When Y4Fe4In [C2/m] is calculated with r2SCAN, the average Bader volume per Y atom is 18.0 Å³, the average Bader volume per Fe atom is 23.7 Å³ and the average Bader volume per In atom is 28.2 Å³.
We ran r2SCAN+rVV10 on RaHfAs2 [R-3m] and found that its average Bader volume per Ra atom is 30.4 Å³, its average Bader volume per Hf atom is 15.1 Å³ and its average Bader volume per As atom is 32.0 Å³.
We ran r2SCAN on Y8BSe4S3 [R-3m] and found that its average Bader volume per Y atom is 15.7 Å³, its average Bader volume per B atom is 25.5 Å³, its average Bader volume per Se atom is 31.7 Å³ and its average Bader volume per S atom is 27.3 Å³.
When YbMgTl2 [Fm-3m] is calculated with r2SCAN, the average Bader volume per Yb atom is 18.0 Å³, the average Bader volume per Mg atom is 8.7 Å³ and the average Bader volume per Tl atom is 37.0 Å³.
We ran r2SCAN on LaPtGe [I41md] and found that its average Bader volume per La atom is 21.8 Å³, its average Bader volume per Pt atom is 26.7 Å³ and its average Bader volume per Ge atom is 20.7 Å³.
We ran r2SCAN on Ti6VSn [Amm2] and found that its average Bader volume per Ti atom is 15.2 Å³, its average Bader volume per V atom is 21.7 Å³ and its average Bader volume per Sn atom is 28.2 Å³.
We ran r2SCAN on BaNi2In [Pmma] and found that its average Bader volume per Ba atom is 27.3 Å³, its average Bader volume per Ni atom is 15.4 Å³ and its average Bader volume per In atom is 30.0 Å³.
We ran r2SCAN on YAg5 [C2/m] and found that its average Bader volume per Y atom is 15.1 Å³ and its average Bader volume per Ag atom is 20.1 Å³.
We ran r2SCAN on Sc4IrAg3 [P4/mmm] and found that its average Bader volume per Sc atom is 11.4 Å³, its average Bader volume per Ir atom is 26.9 Å³ and its average Bader volume per Ag atom is 26.6 Å³.
We ran r2SCAN+rVV10 on Sc3SeI4Cl3 [P3m1] and found that its average Bader volume per Sc atom is 10.7 Å³, its average Bader volume per Se atom is 36.8 Å³, its average Bader volume per I atom is 45.0 Å³ and its average Bader volume per Cl atom is 33.1 Å³.
When Co6NiPd [C2/m] is calculated with r2SCAN, the average Bader volume per Co atom is 10.8 Å³, the average Bader volume per Ni atom is 11.1 Å³ and the average Bader volume per Pd atom is 15.0 Å³.
When Zr6SnO2F22 [P63mc] is calculated with r2SCAN, the average Bader volume per Zr atom is 9.2 Å³, the average Bader volume per Sn atom is 21.1 Å³, the average Bader volume per O atom is 13.1 Å³ and the average Bader volume per F atom is 12.0 Å³.
We ran r2SCAN on Sc3MgC [Pm-3m] and found that its average Bader volume per Sc atom is 14.4 Å³, its average Bader volume per Mg atom is 34.3 Å³ and its average Bader volume per C atom is 20.4 Å³.
We ran r2SCAN+rVV10 on KHICl [Pm] and found that its average Bader volume per K atom is 22.6 Å³, its average Bader volume per H atom is 4.0 Å³, its average Bader volume per I atom is 56.9 Å³ and its average Bader volume per Cl atom is 36.5 Å³.
When CaTi2IrO8 [Cmmm] is calculated with r2SCAN, the average Bader volume per Ca atom is 10.6 Å³, the average Bader volume per Ti atom is 7.2 Å³, the average Bader volume per Ir atom is 10.5 Å³ and the average Bader volume per O atom is 12.7 Å³.
We ran r2SCAN on La6PdAu [I4/mmm] and found that its average Bader volume per La atom is 30.4 Å³, its average Bader volume per Pd atom is 28.4 Å³ and its average Bader volume per Au atom is 31.6 Å³.
We ran r2SCAN on Fe7Pd6 [Pbam] and found that its average Bader volume per Fe atom is 10.9 Å³ and its average Bader volume per Pd atom is 16.6 Å³.
When Ca2PbZrO6 [R3] is calculated with r2SCAN, the average Bader volume per Ca atom is 12.1 Å³, the average Bader volume per Pb atom is 14.0 Å³, the average Bader volume per Zr atom is 10.2 Å³ and the average Bader volume per O atom is 14.7 Å³.
We ran r2SCAN+rVV10 on BaP15 [P-1] and found that its average Bader volume per Ba atom is 27.9 Å³ and its average Bader volume per P atom is 21.8 Å³.
When ScHfAg2Sn2 [P3m1] is calculated with r2SCAN, the average Bader volume per Sc atom is 12.6 Å³, the average Bader volume per Hf atom is 17.8 Å³, the average Bader volume per Ag atom is 21.6 Å³ and the average Bader volume per Sn atom is 25.9 Å³.
We ran r2SCAN+rVV10 on C26H16N8O2 [P-1] and found that its average Bader volume per C atom is 9.6 Å³, its average Bader volume per H atom is 5.6 Å³, its average Bader volume per O atom is 17.6 Å³ and its average Bader volume per N atom is 18.1 Å³.
We ran r2SCAN on Fe2AlGe [P4/mmm] and found that its average Bader volume per Fe atom is 14.1 Å³, its average Bader volume per Al atom is 5.8 Å³ and its average Bader volume per Ge atom is 14.9 Å³.
When Ag5Al [P-62m] is calculated with r2SCAN, the average Bader volume per Ag atom is 17.8 Å³ and the average Bader volume per Al atom is 12.0 Å³.
When YRuB [P-6m2] is calculated with r2SCAN, the average Bader volume per Y atom is 14.9 Å³, the average Bader volume per Ru atom is 21.7 Å³ and the average Bader volume per B atom is 12.0 Å³.